First-principles data

We ran r2SCAN ΔSCF on r2SCAN+rVV10 geometries on a surface Ta atom (bonded to H and 10 Ta; level with the adsorbate-free surface's top heavy atom; one of 2 alike) beside reacted EtOH (split into C2H5O (on Ta) and H (on Ta)) on bare Ta(110) (coverage 0.81 per nm²) (remark: other products may be lower) and found that its Ta 4f7/2 binding energy (referenced to the Fermi level, calibrated to one measured line) is 22.03 eV, its EB(Ta 4f7/2) − EB(substrate Ta 4f7/2) is 0.47 eV, its Ta 4f7/2 core-level shift excluding final-state screening, relative to the same line of the substrate is 0.58 eV and its Ta 4f7/2 core-level shift from the substrate line (final-state part only) is -0.11 eV.
When a surface Ta atom (bonded to 5 N, and to C of the adsorbate; 0.5 Å below the adsorbate-free surface's top heavy atom) beside reacted acetic acid (split into C2H3O (on Ta) and OH (on Ta)) on bare, distorted (100) surface of cubic TaN (coverage 0.65 per nm²) is calculated with RPBE ΔSCF on r2SCAN+rVV10 geometries (remark: its lab check passed, but had no case like this; the thin slab distorts; the surface is metastable, as it has a lower form; the slab is probably too thin, so it may be 0.4 eV off; its calibration, in a metal, may not carry over; other products may be lower), the Ta 4f7/2 binding energy (referenced to the Fermi level, calibrated to one measured line) is 23.30 eV.
When a Ta atom (in Cl4Ta; bonded to 4 Cl, and to 2 O of the surface) of the adsorbed product of the step O-H* + TaCl5 → O-TaCl4* + HCl on hydroxylated (001) surface of monoclinic HfO2 with 7.6 bridging OH groups per nm² (coverage 0.95 per nm²) is calculated with PBEsol ΔSCF on r2SCAN+rVV10 geometries (remark: its lab check passed, but had no case like this; its calibration, in a metal, may not carry over; the product may have lower forms; less sure for a transition metal in a compound), the Ta 4f7/2 core-electron binding energy (CEBE) from the adsorbate-free substrate's vacuum level on a scale anchored to one measured line is 31.01 eV.
When a Ta atom (bonded to 5 O, and to O of the surface) of intact adsorbed Ta(OEt)5 on α-cristobalite SiO2(101) slab with single (Q3) silanols at a coverage of 4.9 nm⁻² (coverage 0.61 per nm²) is calculated with PBEsol ΔSCF on r2SCAN+rVV10 geometries (remark: its lab check passed, but had no case like this; its calibration, in a metal, may not carry over; less sure for a transition metal in a compound), the Ta 4f7/2 core-electron binding energy (CEBE) from the adsorbate-free substrate's vacuum level on a scale anchored to one measured line is 30.83 eV.
When a Ta atom (bonded to 5 Cl, and to 3 O of the surface) of intact adsorbed TaCl5 on bare α-Al2O3(0001) (coverage 0.73 per nm²) is calculated with PBEsol ΔSCF on r2SCAN+rVV10 geometries (remark: its lab check passed, but had no case like this; its calibration, in a metal, may not carry over; less sure, as electrons probably drifted into a level that the hole pulls down; less sure for a transition metal in a compound), the Ta 4f7/2 core-electron binding energy (CEBE) from the adsorbate-free substrate's vacuum level on a scale anchored to one measured line is 31.78 eV.